At the DFT-r2SCAN level, an O atom (bonded to 2 Ga and 1 Zn; 3.11 Å from the defect) at an O vacancy holding two H (charge +2; as one H on metal and a hydroxyl; the missing O was bonded to 2 In and 2 Zn; nearest metals In at 2.1 Å, In at 2.2 Å, Zn at 2.6 Å, Zn at 3.1 Å and Zn at 3.2 Å) in amorphous In-Ga-Zn-O (In:Ga:Zn = 2:1:3) (remark: not checked against measurements; a learned potential made the glass; without the cell's charged background, about 0.2 eV higher per unit of positive charge; with the core hole its sign may differ) shows a ΔE_B(O 1s, initial state) with respect to the pristine-film O average of 0.41 eV and an O 1s binding energy shift in the initial-state approximation, relative to the same atom without the defect of 0.23 eV.

According to PBE0-D3(BJ)//ωB97X-D3(BJ), the gas-phase ion-pair formation e⁻ + MnCp(CO)2(CNMe) → Mn(CO)2(CNMe)⁺ + Cp⁻ + e⁻ (CNMe: methyl isocyanide) (remark: not checked against measurements; the double hybrid and the other functionals disagree) has a reaction threshold energy from thermochemistry at 0 K of 8.15 eV.